Simulation summary

The Se$_\text{P}$ defect in barium aluminum phosphide BaAl$_2$P$_2$ [P6$_3$/mmc, no. 194] (1 in 12) was studied in DFT-LDA (remark: doubtful: it includes the strain energy of another functional's geometry), where its energy of substitution equals -0.52 eV.

the tantalum niobium nitride TaNbN [P1, no. 1] was studied in DFT (PBEsol), where its theoretical density equals 12.12 g/cm3, its mean NN distance equals 2.140 Å, its a equals 4.935 Å, its unit-cell parameter b equals 5.252 Å, its cell parameter along the c axis equals 5.262 Å and its average distance from Nb to its 3 nearest neighbors equals 2.152 Å.

Within DFT-LDA, cobalt monoboride(001) [Pnma, no. 62] (7.8 Å film) is found to have a mean density of states in a window of roughly ±0.2 eV centred on E$_F$ of 0.810 states/eV per atom.

Within hybrid DFT (HSE06), ordered Ge$_{0.75}$Sn$_{0.25}$(10$\bar{1}$0) [P$\bar{3}$m1, no. 164] (7.2 Å film, hydrogen-capped) is found to have an ionization potential of 4.81 eV.